## BaYAuSe₃ (space group P2₁/m, no. 11)
r2SCAN+rVV10 results
distance to the convex hull: 32 meV/atom
cohesive energy (E_coh): 4.82 eV atom⁻¹
density ρ: 6.70 g/cm^3
energy of formation including the spin-orbit interaction: -1.732 eV atom⁻¹

## Na₄TiO₄ (space group P1̄, no. 2)
r2SCAN shifted to the HSE06 gap results
zero-frequency electronic refractive index: 1.67
electronic contribution to the dielectric constant: 2.80
refractive index at 589 nm: 1.70
Δn(λ → ∞): 0.023
optical anisotropy Δn (589 nm): 0.025
Abbe number: 34